PBE gives a neutral In-on-Al antisite in In2GaAlAs4 [Pmm2] (32-atom cell) an average outward movement of the atoms coordinating the defect site of 0.145 Å and a largest host-atom relaxation distance of 0.146 Å. LDA predicts that a two-dimensional structure of antimony sulfide [#166] (3-layer-thick film) has a computed VBM–CBM gap of 0.4 eV. In the lab, bulk Sb2S3 (Pnma) shows a band gap of 1.7 eV (0 K). PBEsol gives a neutral Al vacancy in Cu2InAlO4 [R-3m] (32-atom cell) a total magnetization of the cell of 2.999 Bohr magnetons and a max. atomic spin moment m_s of 0.226 Bohr magnetons. r²SCAN+rVV10 gives the (1 0 0) surface plane of Y2Pd2Pb [#127] (film thickness 11.6 Å) (remark: doubtful: it includes the strain energy of another functional's geometry) a surface energy of 1.4 J/m^2. PBE predicts that the (11-20) surface plane of CdZnS2 [#156] (film thickness 6.0 Å) has a conduction band minimum below the vacuum level of 3.9 eV. PBE gives the (0 0 1) surface plane of MnNi2Ge2 [#63] (film thickness 5.0 Å) a magnetic moment per atom of 0.6 Bohr magnetons per atom. PBEsol predicts that In3PAs2 [Imm2] (remark: without LO-TO splitting) has a maximum zone-center phonon frequency (no LO-TO splitting) of 305 cm^-1. HSEsol gives the (100) surface of SrBiO2I [Cmcm] (8.8 Å film) an ionisation energy of 6.3 eV. MACE-MPA-0+D3(BJ) (machine-learned potential) gives O_N (next to 1 In and 5 Sc) in Sc4InN5 [#12] (sublattice concentration 1/15) a substitution energy of -3.0 eV. r²SCAN+rVV10 gives a two-dimensional structure of stannous oxide [#31] (3-layer-thick film) a hole conductivity effective mass (directional harmonic mean) of 2.220 m_e. optB88-vdW predicts that a (001) film of Ag2CuAl2 (about 9 Å thick ({110} on the underlying tetragonal axes), with Ni for the outermost Ag) has a work function Φ of 4.7 eV. revPBE gives the (10-10) surface plane of hcp hafnium [#194] (film thickness 8.2 Å) an electronic density of states near the Fermi level (within about 0.2 eV) of 1.277 states/eV per atom. r²SCAN+D3(BJ) predicts that the (10-11) surface of Ca2N [R-3m] (9.1 Å film) (remark: doubtful: it includes the strain energy of another functional's geometry) has a surface energy of 0.8 J/m^2. WC gives a (0001) surface slab of Mg3Cd (≈10-Å-thick layer) a work function Φ of 3.5 eV. rSCAN predicts that a sheet of Cr2Si2TeS5 (remark: not the ground state) has a max. atomic spin moment m_s of 3.107 Bohr magnetons. optB88-vdW predicts that neutral V_S in WMoS2Se2 [#187] (24-atom host supercell, chemical potentials taken from the elemental phases) (remark: doubtful: it includes the strain energy of another functional's geometry) has an E_f of 3.5 eV. PBEsol gives the (11-20) surface plane of nickel trialuminide [#166] (film thickness 5.6 Å) a mean NN distance of 2.469 Å, a slab thickness d between the centres of the outermost atoms of 4.320 Å and a closest atom–atom distance of 2.318 Å. PBEsol predicts that S_F in fluorite calcium fluoride (sublattice concentration 1/32) has a substitution energy of 7.2 eV. PBEsol predicts that a (10-11) surface slab of trinickel disulfide (t ≈ 8 Å, outermost Ni atoms replaced with V) has a computed VBM–CBM gap of 0.0 eV. PBE predicts that the (11-20) surface of Y3AlN4 [R-3m] (8.3 Å film) has an ionisation energy of 2.9 eV. PBEsol gives the (0 0 1) surface plane of B20 manganese monosilicide (film thickness 6.7 Å) an electronic density of states near the Fermi level (within about 0.2 eV) of 0.603 states/eV per atom, a spin polarisation near the Fermi level of -38.20 % and a max. atomic spin moment m_s of 2.699 Bohr magnetons. SevenNet-0 (machine-learned potential) predicts that the (1 0 0) surface plane of PdAg2 [#12] (film thickness 4.6 Å) has a surface energy of 1.0 J/m^2. GFN1-xTB (tight binding) predicts that a two-dimensional structure of Mo3WS8 (remark: doubtful: the cell and its end members may not have kept one structure) has a mixing enthalpy ΔH_mix with respect to WS2 and MoS2 in the same 2D structure of -3.984 meV per atom. HSE06@PBE predicts that YBiTe3 [#160] has a computed smallest valence-to-conduction band gap at the same k-point of 1.225 eV. HSE06 gives the (100) surface of Al3Sb2P [I-4m2] (8.5 Å film) a computed smallest valence-to-conduction band gap at the same k-point of 1.560 eV. PBEsol gives the (1 0 0) surface plane of LiBe2PbGe [#129] (film thickness 3.9 Å) a work function Φ of 4.3 eV. rev-vdW-DF2 predicts that ZrSnS2Se2 [#8] (remark: doubtful: it includes the strain energy of another functional's geometry) has a formation energy per atom of -0.9 eV atom⁻¹. MACE-MPA-0 (machine-learned potential) gives Ga4AlP5 [#160] a formation energy per atom of -0.5 eV atom⁻¹. LDA gives ZrTiSeS5 [#6] (remark: doubtful) an average electron effective mass of 0.74 m_e. HSE06@PBE gives a two-dimensional structure of monoclinic indium monoselenide [#12] (2-layer-thick film) an ionisation energy of 5.8 eV. PET-MAD-S 1.6 (machine-learned potential) predicts that the (1 0 0) surface plane of BaRh2AsP [#107] (film thickness 7.9 Å) has a surface energy of 1.0 J/m^2. r2SCAN gives Ge_Si (4-fold site) in CoNiSi4 [#166] (6.25% Ge-doped) a lattice parameter a of 3.781 Å, a unit-cell edge length c of 18.55 Å, a mean distance between the dopant and its 4 nearest neighbours of 2.348 Å and a relative change in volume per atom of 0.954 %.